Calculated properties

Within PBEsol, Hf2Si3C5 [I-4m2] is found to have a lowest Γ-point phonon frequency excluding acoustic modes (imaginary reported as negative) of 53.38 cm⁻¹.
Within BLYP, Ca2GaSbO6 [C2/m] (remark: doubtful: it includes the strain energy of another functional's geometry) is found to have a ΔEf of -2.24 eV/atom.
Ra2LaPO6 [Fm-3m] was studied in PET-MAD-S 1.6 (machine-learned potential), where its bulk modulus equals 144 GPa.
Within r2SCAN, Al3PAs2 [Pmm2] is found to have an electron band mass of 0.31 m₀.
Mg3ZnSe4 [Cmmm] was studied in PBEsol, where its calculated bandgap equals 0.37 eV.
Sn7C [Pmm2] (under uniaxial strain of -0.75% in the [001] direction) was studied in r2SCAN, where its maximum distance from C to its first-shell neighbors equals 2.425 Å and its average lateral strain equals 0.262 %.
Within r2SCAN, SrYAg2 [P4/mmm] (cell parameters taken from SrCaAg2) (remark: doubtful: the average over energy may be far from the value at the Fermi level itself, and can even change the other way) is found to have a D(E) averaged from about 0.2 eV below to about 0.2 eV above EF of 0.828 states/eV per atom.
Within rVV10, ZrMoS4 [Pm] is found to have a D(E) averaged from about 0.2 eV below to about 0.2 eV above EF of 0.664 states/eV per atom, a VRH shear modulus G of 23.97 GPa, a Hill Young's modulus EH of 62.05 GPa and a Hill-averaged Poisson ratio of 0.294.